formula, space group, case, theory, remark, result
Sn4S7Se, R3m, +2.4% biaxial strain in the (0001) plane, MACE-MPA-0+D3(BJ) (machine-learned potential), -, E(ε) − E(0) 8.121 meV atom⁻¹; ⟨σ_∥⟩ (tension positive) 2.206 GPa
tetragonal ordered TlCl0.5Br0.5, P4/mmm, -, PBE, -, theoretical VBM–CBM gap 1.9 eV
orthorhombic NbTi3O8, C222, ε_biax = -0.5% in the (001) plane, PBE, -, volume 12 Å3/atom
CdI2-type hafnium(IV) selenide, -, [11-20] axis strained uniaxially by -1.6%, PET-MAD-S 1.6+D3(BJ) (machine-learned potential), -, E(ε) − E(0) 2.329 meV atom⁻¹; uniaxial stress (tension positive) -1.867 GPa
trigonal ordered Sn0.25Ge0.25Si0.5O2, P3, -, r²SCAN, -, hole effective mass m_h* harmonically averaged over directions 2.556 mₑ
rhombohedral ordered Ga0.2Sc0.8N, R-3m, -, PBEsol, doubtful: the gap is so narrow that the bands may be inverted, hole effective mass m_h* harmonically averaged over directions 0.629 mₑ
cristobalite-type boron arsenate, I-4, ε_biax = +3% in the (110) plane, revPBE+D3(BJ), -, theoretical E_g (direct) 4.909 eV
tetragonal Li2MgSb, P4/mmm, in the Li2MgBi lattice, r²SCAN, -, softest optical mode frequency at q = 0 (negative if unstable) 129.7 1/cm